cubic Sn3TiBa4O12 (Im-3m)
functional: rigid-ion Morse (force field)
Debye temperature Θ_D from the average sound velocity: 501.7 K

MoW2S3Se3, substitutional iodine on the selenium site (ISe) (site 3 of 3) in a sheet, 11.1% I
functional: PBE0@PBE
calculated energy gap between occupied and unoccupied states: 1.647 eV
total magnetic moment per cell: 1 Bohr magnetons
largest single-site spin moment (m_max): 0.576 Bohr magnetons